| formula | system | method | remark | lower limit of log_10[R_uptake(Mo(110))/R_uptake(SiO₂)] at 250 °C | lower limit of log_10[R_uptake(Mo(110))/R_uptake(SiO₂)] at 350 °C | upper bound of log_10(r_Mo(110)/r_SiO₂), r = uptake rate, at 250 °C | upper bound of log_10(r_Mo(110)/r_SiO₂), r = uptake rate, at 350 °C |
|---|---|---|---|---|---|---|---|
| bare Mo(110) versus amorphous SiO2 with 4.1 OH per nm² | initial uptake of tricarbonyl(trimethylenemethane)ruthenium after the inhibitor pyridine (100 Pa; a layer with a one-molecule gap in each cell wherever it stays), precursor at 10 Pa | transition-state theory on optB88-vdW//r2SCAN+rVV10 (no better than guessing on published processes) | r2SCAN+rVV10 missed its lab check on sticking probabilities; first steps on ideal surfaces, not a film's selectivity; one patch of a glass that a learned potential made; the limits are for a further step that takes 1 s or no time; the reference surface relaxed to a lower form; the slab has a lower form; this approach missed its lab check on selectivity; uptake on Mo(110) is rough | -6.0 | -5.3 | -3.8 | -1.3 |